Compound; Symmetry; Functional; Energy relative to the P42/mnm structure [meV/atom]
wurtzite BeO; P63mc; Tersoff (force field); -162.8